Crystal, Space group, Functional, Computed direct band gap [eV], Computed Eg^SOC [eV]
MnNpO6Pa, "P2_1/c, #14", r2SCAN+U, 1.66, 1.60
Bi3Rb3Te8U, "R-3m, #166", r2SCAN+rVV10, 0.88, 0.60